Computed values

According to PBEsol, LaYAg2O2 [Imma] has a ΔHf of -2.0 eV/atom.
According to HSE06, Sr₆HfO₈ [Fm3̄m, #225] (remark: doubtful: it includes the strain energy of another functional's geometry) has a ΔHf of -3.0 eV/atom.
At the MS2 level, ScAsTe [Pnma] (remark: doubtful: it includes the strain energy of another functional's geometry) shows a ΔHf of -1.1 eV/atom.
According to PBEsol, Ba₃Sc₄O₉ [R3̄m, #166] has a ΔHf of -3.3 eV/atom.
At the r²SCAN+SOC level, TaWMo2 [Immm] shows a ΔHf of -0.1 eV/atom.
At the PBEsol level, Hf2ZrTiSi8 [C222] shows a ΔHf of -0.6 eV/atom.
At the r²SCAN level, Y₂PtAl [P4/mmm, #123] shows a ΔHf of -0.9 eV/atom.
At the PBEsol level, Ag5ZnSb [P4/mmm] shows a ΔHf of 0.1 eV/atom.
According to r²SCAN, Ca6NiAs2 [P-62m] has a ΔHf of -0.7 eV/atom.
According to r²SCAN+rVV10, Ni₂CuAl₄ [Amm2, #38] (remark: doubtful: it includes the strain energy of another functional's geometry) has a ΔHf of -0.4 eV/atom.
According to PET-OMat-S+D3(BJ) (machine-learned potential), ScBr₂I [C2/m, #12] has a ΔHf of -1.9 eV/atom.
According to HSE06, PtPd3Cu3 [R-3] (remark: doubtful: it includes the strain energy of another functional's geometry) has a ΔHf of -0.1 eV/atom.
According to rev-vdW-DF2, NiSe₅SF₂ [P1, #1] has a ΔHf of -0.5 eV/atom.
According to HSE06, YAuAl [Pnma, #62] (remark: doubtful: it includes the strain energy of another functional's geometry) has a ΔHf of -0.9 eV/atom.
At the r²SCAN level, NiAuSn₈Sb₁₀ [Cmmm, #65] shows a ΔHf of 0.1 eV/atom.
According to PBEsol, CsKH₂Br₄ [I422, #97] has a ΔHf of -1.2 eV/atom.
At the BEEF-vdW level, Pd₅Zn₄Al [P4/mmm, #123] (remark: doubtful: it includes the strain energy of another functional's geometry) shows a ΔHf of -0.6 eV/atom.
According to HSE06, VCo3Ga2 [P4/mmm] (remark: doubtful: it includes the strain energy of another functional's geometry) has a ΔHf of 0.0 eV/atom.
According to r²SCAN+SOC, Fr₂NbBr₆ [Fm3̄m, #225] has a ΔHf of -1.7 eV/atom.
At the r²SCAN level, YCu4Ga6 [P-6m2] shows a ΔHf of -0.2 eV/atom.
At the r²SCAN level, Sn₂S₃Te [Pmc2₁, #26] (remark: doubtful: it includes the strain energy of another functional's geometry) shows a ΔHf of -0.4 eV/atom.
According to HSE06, SrZnAsF [P4/nmm] has a ΔHf of -2.0 eV/atom.
According to PBEsol, CuAgZnSiS4 [Pc] has a ΔHf of -0.5 eV/atom.
According to SevenNet-0+D3(BJ) (machine-learned potential), Sb2S2Te [R3m] has a ΔHf of -0.3 eV/atom.
At the r²SCAN+D3(BJ) level, a two-dimensional structure of Ta₂W₃S₁₀ [Cm, #8] (1 layer) shows a ΔHf of -1.0 eV/atom.
According to rev-vdW-DF2, Hf₂ZrTiSe₈ [C2/m, #12] has a ΔHf of -1.3 eV/atom.
According to mBEEF, MgLaSi2 [I41/amd] (remark: doubtful: it includes the strain energy of another functional's geometry) has a ΔHf of -0.6 eV/atom.
According to LDA, ZrSnS3Se [Pmn21] (remark: doubtful: it includes the strain energy of another functional's geometry) has a ΔHf of -1.0 eV/atom.
According to optB88-vdW, Al5P2AsSb2 [Imm2] (remark: doubtful: it includes the strain energy of another functional's geometry) has a ΔHf of -0.5 eV/atom.
At the MACE-MPA-0+D3(BJ) (machine-learned potential) level, In₈Se₅S₃ [Cm, #8] shows a ΔHf of -0.5 eV/atom.
At the PET-MAD-S 1.6 (machine-learned potential) level, SrPd₂Al [Pmmn, #59] shows a ΔHf of -0.8 eV/atom.
According to optB88-vdW, W₃Au [Pm3̄n, #223] (remark: doubtful: it includes the strain energy of another functional's geometry) has a ΔHf of 0.3 eV/atom.